Computed values

We ran DFT-r2SCAN on half-Heusler GePtTi (F-43m, no. 216) (+3% biaxial strain in the (110) plane) and found that its mean atomic volume is 18.1 Å^3/atom.